DFT results

Formula; Symmetry; Case; Functional; Result
Mg3ScZn8; P3m1; neutral Sc on the Zn site (site 4 of 4), calculated in a cell of 36 atoms; DFT (PBEsol); density of states within about 0.4 eV of the Fermi level 0.389 states/eV per atom
Ti2IrRh9; P4/mmm; -; HISS; density of states within about 0.4 eV of the Fermi level 0.493 states/eV per atom
TaNb14Rh; P4/mmm; -; SOGGA; density of states within about 0.4 eV of the Fermi level 1.166 states/eV per atom
LaNiGe; P6_3/mmc; neutral missing Ni atom, calculated in a cell of 24 atoms; HSEsol; density of states within about 0.4 eV of the Fermi level 0.595 states/eV per atom
Ni5Si; P-62m; Ag substituting for Ni (next to 9 Ni and 3 Si), 1 in 30; DFT-LDA; density of states within about 0.4 eV of the Fermi level 1.265 states/eV per atom
Sr3MgCu3; P21/m; neutral Cu vacancy (9-fold site), 28-atom cell; DFT (PBEsol); density of states within about 0.4 eV of the Fermi level 0.615 states/eV per atom
Cr3Si-type V3Au; -; Cr substitutional on vanadium, site fraction 1/24; DFT (PBEsol); "density of states within about 0.4 eV of the Fermi level 1.369 states/eV per atom; spin polarisation near the Fermi level 1.32 %; largest spin moment on one atom 1.132 μB"
ZrMnFeP2; I-4m2; Sc substitutional on Zr, site fraction 1/5; DFT (PBEsol); density of states within about 0.4 eV of the Fermi level 0.660 states/eV per atom